DFT results

Q: What does RPBE give for Ga_Si in orthorhombic titanium silicide (TiSi2) (Fddd) (lattice parameters ordered a < b < c) (remark: not checked against measurements)?
A: The defect formation energy relative to the lowest-energy Ga site at the Ti-rich limit where a native defect becomes spontaneous is 0.00 eV, the defect formation energy relative to the lowest-energy Ga site at the Si-rich limit where a native defect becomes spontaneous is 1.07 eV and the formation energy relative to the most stable Ga site, at the midpoint of the chemical potential range is 0.00 eV.